{"formula": "amorphous In63Sn37 oxide", "xc": "r2SCAN with HSE06's shift", "remark": "a learned potential made the glass", "index of refraction at 633 nm": 2.124}
{"formula": "amorphous Sn20.9Zn11.9Si4.5O62.7", "xc": "r2SCAN with HSE06's shift", "remark": "a learned potential made the glass", "index of refraction at 633 nm": 1.985}